Computed values

| Compound | Case | Functional | Remark | Result |
|---|---|---|---|---|
| hydroxylated α-quartz SiO₂(0001) with 9.7 geminal silanols per nm² | etch step (*O)2Si(OH)2 + HCl(g) → (*O)SiCl(OH)2 + *OH (HCl breaking the Si-O back bond), in-plane supercell area: 1.44 nm2 | RPBE//r2SCAN+rVV10 | r2SCAN+rVV10 missed its lab check on barriers | intrinsic barrier from the adsorbed state 1.96 eV; relative energy of the transition state, with the separated reactants as zero 2.03 eV; barrier height for the reverse reaction 0.62 eV; Ea,overall (largest rise from any state to a later one) 2.03 eV |
| otherwise bare Si(001)-(2×1) | reaction CH3* → CH2* + H* (decomposition of an adsorbed fragment; the group's H moves to a surface Si atom that is two bonds from its site, and its C atom bonds to a surface Si atom that is bonded to its site) at the two atoms of one dimer (Si-CH3 and Si-H), 2.36 nm² simulation cell | RPBE//r2SCAN+rVV10 | r2SCAN+rVV10 missed its lab check on barriers; a bare dimer is flat rather than buckled in some state; a state with two lone dangling bonds may have a lower, spin-polarized form | reaction barrier 2.16 eV; reverse activation barrier Ea(rev) 1.46 eV |